LDA (VWN) run on Br₂GdH [P6₃/mmc, #194] finished: magnetic moment = 1.75 μB/atom
r2SCAN+SOC run on Cu₂NiRh [Fm3̄m, #225] finished: magnetic moment = 0.34 μB/atom
DFT (PBEsol) run on AsFeNi [P6̄2m, #189] (remark: not the ground state) finished: magnetic moment = 0.46 μB/atom
DFT (PBEsol) run on AgBa₂Fe [R3m, #160], using the Ba₂FeLi cell parameters finished: magnetic moment = 0.00 μB/atom
PBEsol+SOC run on Mo₂SSe₂Te [P3m1, #156], using the Hf₂SSe₂Te cell parameters finished: magnetic moment = 0.00 μB/atom
DFT (LDA) run on Al₂Co₂Ti [I4/mmm, #139] finished: magnetic moment = 0.51 μB/atom
rSCAN run on Rh₂SnV [I4/mmm, #139] finished: magnetic moment = 0.47 μB/atom
DFT (r2SCAN) run on Fe₂Ge₄IrRuSr₂ [C222, #21] finished: magnetic moment = 0.50 μB/atom
DFT (r2SCAN) run on Fe₃Mn₄Ni [P4/mmm, #123] (remark: doubtful: the cells may be in different spin or electronic states, so their differences needn't come from the stated change) finished: magnetic moment = 2.14 μB/atom
rVV10 run on MoTe₄V [P6̄m2, #187], ε_[11̄00] = -1.5%, uniaxial finished: magnetic moment = 0.16 μB/atom
TM run on Br₆Li₂Mo [R3̄, #148] finished: magnetic moment = 0.22 μB/atom
DFT (PBEsol) run on NbNi₃ [Pm3̄m, #221] finished: magnetic moment = 0.11 μB/atom